Computed values

A Hf atom (bonded to 7 O at 2.04 to 2.48 Å; 2.5 Å from the defect's centre; 1.5 Å into the monoclinic HfO2 from the interface) at an O vacancy (charge +2; 0.2 Å into the monoclinic HfO2 from the interface) in a stack of monoclinic-phase (001) HfO2 on top of a-SiO2 was studied in HSE06 ΔSCF (remark: atoms' shifts narrowly missed their lab check; one small model of the interface; includes a wider rearrangement of the stack; atoms move off their sites; the defect has rebonded away from its first site; not converged with the cell's size; the frozen core made Hf's shifts 21% too large in test molecules), where its Hf 4f XPS chemical shift from the mean line inside the monoclinic HfO2 layer of the defect-free stack equals 1.05 eV.